DFT results

Calculations on a Na-for-Hf substitution in monoclinic HfO2 in No. 14 (N↑ − N↓ equivalent to 1 μB at q = 0 and 0 μB at q = -1, higher-lying local minimum at q = 0) with HSE06 (remark: such energies were too low in their lab check) yield a vertical optical emission energy, conduction band to defect, charge 0 before capture of 3.23 eV.